[r2SCAN] A-La2O3, pair made of Si on the La site and N on the O site (Si_La–N_O), charge +3, at a 4-fold site of O, C1 symmetry, local vibrational mode: the 3rd highest of 5, mainly a stretch of O-Si: share of the mode's kinetic energy (on an O 1.65 Å from the defect's Si) = 0.62, share of the mode's kinetic energy (on the defect's Si) = 0.36, angle of the motion from the c axis (for the defect's Si) = 22 degrees
[r2SCAN] wurtzite AlN, pair made of Si on the Al site and Hf on the Al site (Si_Al–Hf_Al), charge 0, C1 symmetry, local vibrational mode: the only one, mostly of atoms other than the defect's Si, in a phonon gap: share of the mode's kinetic energy (on an N 1.82 Å from the defect's Si) = 0.17, share of the mode's kinetic energy (on an N 1.83 Å from the defect's Si, the higher in share of 2 such) = 0.12, share of the mode's kinetic energy (on an N 2.11 Å from the defect's Si) = 0.09, share of the mode's kinetic energy (on the defect's Si) = 0.07, share of the mode's kinetic energy (on an N 1.83 Å from the defect's Si, the lower in share of 2 such) = 0.04
[r2SCAN] ZnTe (F-43m, #216), pair made of P on the Te site and Al on the Zn site (P_Te–Al_Zn), charge 0, C3v symmetry, local vibrational mode: the 2nd highest of 6 found about its light atoms, 2-fold degenerate (remark: the defect has a further local mode, which wasn't calculated; further local modes may be missing): share of the mode's kinetic energy (on the defect's P) = 0.78, share of the mode's kinetic energy (on a Zn 2.36 Å from the defect's P, the highest in share of 3 such) = 0.06, share of the mode's kinetic energy (on a Zn 2.36 Å from the defect's P, the 2nd highest in share of 3 such) = 0.06, share of the mode's kinetic energy (on a Zn 2.36 Å from the defect's P, the 3rd highest in share of 3 such) = 0.06, share of the mode's kinetic energy (on the defect's Al) = 0.05
[r2SCAN] diamond-cubic Ge, pair made of substitutional Si and substitutional C (Si_Ge–C_Ge), at the measured lattice, charge 0, C3v symmetry, local vibrational mode: the 4th highest of 4: share of the mode's kinetic energy (on the defect's Si) = 0.60, share of the mode's kinetic energy (on the defect's C) = 0.09, share of the mode's kinetic energy (on a Ge 2.47 Å from the defect's Si, the highest in share of 3 such) = 0.05, share of the mode's kinetic energy (on a Ge 2.47 Å from the defect's Si, the 2nd highest in share of 3 such) = 0.05, share of the mode's kinetic energy (on a Ge 2.47 Å from the defect's Si, the 3rd highest in share of 3 such) = 0.05, share of the mode's kinetic energy (on a Ge 2.13 Å from the defect's C, the higher in share of 2 such) = 0.03
[r2SCAN] cubic Y2O3 (Ia-3), F on O's site next to Si on Y's site, charge 0, C1 symmetry, local vibrational mode: the 3rd highest of 3: share of the mode's kinetic energy (on an O 1.71 Å from the defect's Si) = 0.40, share of the mode's kinetic energy (on an O 1.70 Å from the defect's Si, the higher in share of 2 such) = 0.23, share of the mode's kinetic energy (on the defect's Si) = 0.21, share of the mode's kinetic energy (on an O 1.70 Å from the defect's Si, the lower in share of 2 such) = 0.07, angle of the motion from a ⟨110⟩ direction (for the defect's Si) = 22 degrees
[r2SCAN] zinc-blende InP (F-43m), Mg on In's site next to Si on In's site, charge 0, Cs symmetry, local vibrational mode: the 10th highest of 12 found about its light atoms, in a phonon gap (remark: further local modes may be missing): share of the mode's kinetic energy (on the defect's Si) = 0.20, share of the mode's kinetic energy (on a P 2.32 Å from the defect's Si, the higher in share of 2 such) = 0.16, share of the mode's kinetic energy (on a P 2.32 Å from the defect's Si, the lower in share of 2 such) = 0.11, share of the mode's kinetic energy (on the defect's Mg) = 0.07, share of the mode's kinetic energy (on a P 2.51 Å from the defect's Mg, the higher in share of 2 such) = 0.03, share of the mode's kinetic energy (on a P 2.31 Å from the defect's Si) = 0.03
[r2SCAN] α-GaN, pair made of an interstitial F atom and Zn on the Ga site (F_i–Zn_Ga), charge -1, Cs symmetry, local vibrational mode: the 6th highest of 6, mainly a stretch of Zn-F, in a phonon gap: share of the mode's kinetic energy (on the defect's F) = 0.59, share of the mode's kinetic energy (on an N 2.48 Å from the defect's F, the higher in share of 2 such) = 0.08, share of the mode's kinetic energy (on an N 2.48 Å from the defect's F, the lower in share of 2 such) = 0.08, share of the mode's kinetic energy (on a Zn 1.97 Å from the defect's F) = 0.07, angle of the motion from the c axis (for the defect's F) = 43 degrees
[r2SCAN] MgO (Fm-3m), B on Mg's site next to F on O's site, charge +2, Cs symmetry, local vibrational mode: the 2nd highest of 4: share of the mode's kinetic energy (on the defect's B) = 0.74, share of the mode's kinetic energy (on an O 1.41 Å from the defect's B, the higher in share of 2 such) = 0.11, share of the mode's kinetic energy (on an O 1.41 Å from the defect's B, the lower in share of 2 such) = 0.11, angle of the motion from a ⟨110⟩ direction (for the defect's B) = 1 degrees